DFT results

1. near-interface Ga dangling bond backed by three N, SiO2 on the polar faces of GaN, 0.7 Å into the GaN from interface 1, the Ga face, (0001), of GaN against SiO2, total charge 0, reaction: Ga• + H2O → Ga-OH + H: HISS + transition-state theory with a kT/h prefactor (remark: one path at one site in one model; the released atom ends up bonded, not free; an end point may not be fully relaxed; may include a change elsewhere in the stack; not checked against measurements) common logarithm of the forward rate coefficient in s⁻¹, with zero-point correction, at 125 °C -7.6, common logarithm of the forward rate coefficient in s⁻¹, with zero-point correction, at 400 °C 1.0
2. the gas-phase dissociative electron attachment e⁻ + InH(OtBu) → InH⁻ + OtBu: B2GP-PLYP-D3(BJ)//ωB97X-D3(BJ) (remark: not checked against measurements) thermochemical reaction threshold ΔE(0 K) 1.76 eV
3. W at the coincidence interface of Mo(110) with TiN(001), most stable site, one solute atom per 0.84 nm², matched at 12:10 surface cells, rotated by 26.2°, TiN strained by -1.9% and -4.1%: r²SCAN (remark: an idealized interface, with no sites tried inside the TiN) minimum W-Mo distance from the solute 2.72 Å, Bader charge of the tungsten solute -0.14 e, Voronoi polyhedral volume of the W solute atom 16.2 Å3
4. amorphous oxide with a metal composition of In:Ga:Zn = 3:1:2, Zn atom (neighbours O at 1.95, 1.99, 2.03 and 2.06 Å; H at 1.72 Å; nearest metal Zn at 2.84 Å; 1.72 Å from the defect) at interstitial H (charge 0; as H on metal; nearest metals Zn at 1.7 Å, Zn at 1.9 Å, Zn at 2.7 Å, In at 3.0 Å and Zn at 3.1 Å): LAK on r²SCAN geometries (remark: a learned potential made the glass; the structure isn't a minimum in HSE06; the isotropic part lacks core polarization; this form is never the stable one in HSE06) ⁶⁷Zn isotropic hyperfine parameter A_iso -3.7 MHz, smallest-magnitude principal component of the zinc-67 hyperfine interaction -8.4 MHz, ⁶⁷Zn hyperfine principal value (intermediate in magnitude) 16.3 MHz, largest-magnitude ⁶⁷Zn A-tensor principal component -19.1 MHz
5. α-cristobalite SiO2(101) surface with 4.9 single silanol groups per nm², ordered monolayer of the aminosilane C16H37NSi (O-H* + R-SiMe2(NMe2) → O-SiMe2R* + HNMe2, R = dodecyl), areal density 2.45 nm⁻², 2-molecule supercell: optB88-vdW on rev-vdW-DF2 geometries (remark: not checked against measurements) grafting energy per molecule from the vapour onto the ungrafted surface (favourable when negative) -2.05 eV
6. an extra Al atom in amorphous SiOCN with 11% H, charge +1, mean over cells' lowest sites: r²SCAN (remark: the glass is a bond-switching model) q_Bader(Al) 2.38 e, net magnetic moment (spin) 0 μ_B
7. rutile (titania), substitutional iridium impurity at the titanium site (Ir_Ti), atoms exchanged with reservoirs of the pure elements: HSE (remark: a hybrid suits this metal reservoir poorly; not checked against measurements) defect formation energy ΔH_D,q (q = -1, E_F = E_V) 9.54 eV
8. Cl-Si(100) surface (2×1, 1 Cl on each dimer atom), etch step (*Ge)(*Si)(*SiCl)SiCl + HCl(g) → (*Si)(*SiCl)SiCl2 + *GeH (HCl breaking the Si-Ge back bond; Ge in place of one of the site's Si neighbours), 1.18 nm² slab model: transition-state theory on HSE06-D3(BJ)//r²SCAN+rVV10 (remark: r2SCAN+rVV10 missed its lab check on barriers) log10 of the reaction rate per free site in s⁻¹ from the gas phase at 1 Torr and 25 °C -23.3, log10 of the reaction rate per free site in s⁻¹ from the gas phase at 1 Torr and 250 °C -12.1, log10 of the reaction rate per free site in s⁻¹ from the gas phase at 1 Torr and 600 °C -6.0, log10 of the forward rate constant (s⁻¹) at 25 °C, starting from the adsorbed reactant -17.2, log10 of the forward rate constant (s⁻¹) at 250 °C, starting from the adsorbed reactant -5.2
9. cubic aluminum nitride (space group F-43m), carbon replacing nitrogen at the intrinsic stacking fault on the (111) plane, charge state -1: r²SCAN (VASP) (remark: not checked against measurements; uncertain by about 0.02 eV from the potential step across the fault) dopant segregation energy at the site closest to the fault plane, taken from the side of the polar fault with the lower dopant energy, negative values meaning segregation is favored 0.246 eV, dopant segregation energy at the most favorable site near the fault, taken from the side of the polar fault with the lower dopant energy, negative values meaning segregation is favored -0.003 eV
10. conversion of the ring species cyclo[CH(O)CHCHCHCH]* to cyclo[CCHCH(O)CHCH]* with release of H* onto Ru(10-11): harmonic transition-state theory on optB88-vdW//rev-vdW-DF2 (remark: the same calculation in rev-vdW-DF2 missed its lab check on barriers) base-10 logarithm of the forward reaction rate constant in s⁻¹ at 200 °C 7.0, base-10 logarithm of the forward reaction rate constant in s⁻¹ at 300 °C 8.1, base-10 logarithm of the forward reaction rate constant in s⁻¹ at 400 °C 8.9, log10 of the backward rate constant in site⁻¹ s⁻¹ at 300 °C and unit coverages 7.5
11. aqueous cleavage of the Si-Si bond of SiH2(OH)-SiH2BH3⁻ (a cluster model of boron-doped silicon) by F⁻, explicit solvation by 3 further H2O, 1 mol dm⁻³ etchant, by an associative mechanism: ωB97M-V/SMD//B3LYP-D4 (remark: this method missed its lab check; continuum solvation is poor at so high a charge) ΔE_elec of the reactant complex vs. separated reactants -44.4 kJ mol⁻¹, E_el(TS1, Si-F formation) − E_el(separated reactants) -7.2 kJ mol⁻¹, ΔE_elec of the intermediate (adduct) vs. separated reactants -18.1 kJ mol⁻¹, electronic energy of the second transition state relative to the separated reactants (Si-Si breaks and 2 H transfers) 64.9 kJ/mol, product complex (PC) electronic energy relative to infinitely separated reactants -127.7 kJ mol⁻¹
12. gas-phase dissociative ionization e⁻ + CoEt(CO)3 → Co(CO)3⁺ + C2H5 + 2 e⁻: ωB97M-V//ωB97X-D3(BJ) (remark: not checked against measurements; far from the other functionals; the double hybrid and the other functionals disagree) thermochemical reaction threshold ΔE(0 K) 8.53 eV